{"formula": "amorphous SiO2 with 4.1 OH/nm², functionalized by O-H* + MoOCl4 → O-MoOCl3* + HCl", "case": "reaction MoOCl3* + H2 → MoHOCl2* + HCl, 1.45 nm² cell", "xc": "r²SCAN+rVV10", "remark": "one patch of a glass that a learned potential made; the slab has a lower form", "H–Cl separation at the saddle point for the bond that forms [Å]": 2.05, "Mo–H separation at the saddle point for the bond that forms [Å]": 2.06, "H-H separation in the transition state, bond broken in the reaction [Å]": 0.79, "d_TS(Mo–Cl) of the bond cleaved in the reaction [Å]": 2.45, "TS imaginary frequency (lower bound) [cm⁻¹]": 222, "ZPE contribution to the energy of the transition state measured from the separated reactants [eV]": 0.13}
{"formula": "Si(111) with each top-layer Si atom bearing one H", "case": "reaction Si-H* + HfCl4 → Si-HfCl3* + HCl (ligand exchange on a hydrogen-ended surface), 1.15 nm² cell", "xc": "r²SCAN+rVV10", "TS distance between the H and Cl atoms that become bonded [Å]": 1.39, "TS distance between the Hf and Si atoms that become bonded [Å]": 2.87, "d(Si–H) at the TS (bond cleaved) [Å]": 2.20, "d(Hf–Cl) at the TS (bond cleaved) [Å]": 2.68, "lower limit of the transition-state imaginary frequency [cm⁻¹]": 174}
{"formula": "otherwise H-covered Ge(001)-2×1, strained by +1.5% in its plane", "case": "reaction Cl* + H* → HCl(g) (recombinative desorption; both atoms leave one Ge atom) with both atoms from the first of two neighbouring top atoms that aren't dimerised (GeH-Cl and GeH-H), 2.64 nm² cell", "xc": "r²SCAN+rVV10", "TS distance between the H and Cl atoms that become bonded [Å]": 1.56, "d(Ge–H) at the TS (bond cleaved) [Å]": 1.72, "d(Ge–Cl) at the TS (bond cleaved) [Å]": 2.67, "lower limit of the transition-state imaginary frequency [cm⁻¹]": 661}